DFT results

[LAK on r2SCAN geometries] amorphous In-Ga oxide (In:Ga = 1:5), O atom (bonded to 3 Ga; 1.82 Å from the defect) at an O vacancy holding one H (charge +1; as H on metal; the missing O was bonded to 3 Ga; nearest metals Ga at 1.8 Å, Ga at 2.0 Å, Ga at 2.1 Å, Ga at 3.1 Å and Ga at 3.6 Å) (remark: such values missed their lab check; a learned potential made the glass): C_Q (e²qQ/h) of ¹⁷O = 5.51 MHz
[r2SCAN molecular dynamics] clean Si(100) surface with the p(2×2) buckled-dimer reconstruction, one impact of a neutral 25 eV Kr atom, perpendicular incidence, nominal impact point 0.1 Å from the topmost Si, incidence axis 0.10 Å from Si in the top layer and 1.82 Å from Si 1.4 Å below that layer, Ts = 0 K, evaluated at the projectile's force maximum (remark: one trajectory, not a mean): force experienced by the projectile = 18.7 eV/Å, distance from the impinging particle to its closest silicon neighbor = 1.80 Å, instantaneous penetration depth of the projectile from the topmost host atom (negative above it) = -1.32 Å, Ek(projectile) = 13.31 eV
[HISS] 2H-tungsten(IV) sulfide, Cl atom occupying a S lattice site (ClS), total magnetic moment 0 μB for q = +1 and 1 μB for q = 0 (remark: such values missed their lab check): ΔE_rel at q = +1, initial geometry q = 0 = 0.47 eV, Huang–Rhys factor for lattice relaxation after the charge-state change 0 → +1, evaluated in charge state +1 = 16, accepting-mode phonon energy ħΩ for charge state +1, along the +1/0 configuration coordinate = 29 meV, ΔE_rel at q = 0, initial geometry q = +1 = 0.23 eV, Huang–Rhys factor for lattice relaxation after the charge-state change +1 → 0, evaluated in charge state 0 = 13, accepting-mode phonon energy ħΩ for charge state 0, along the +1/0 configuration coordinate = 18 meV
[r2SCAN-D4/SMD//B3LYP-D4] Si-O hydrolysis step in acidic wet etching of SiO₂ (modeled by the Si(OSiH₃)₂(OH)-OH cluster) with aqueous H₃O⁺, 3 extra explicit H2O, [etchant] = 1 M, associative pathway (remark: this method missed its lab check; probably too high, as the hydronium must stay beside the bond): Gibbs free energy barrier at 25 °C (largest rise from the reactants or any preceding minimum) = 73.1 kJ mol⁻¹, log10 of the Eyring rate constant per bond (s⁻¹) at 25 °C and 1 M etchant = 0.0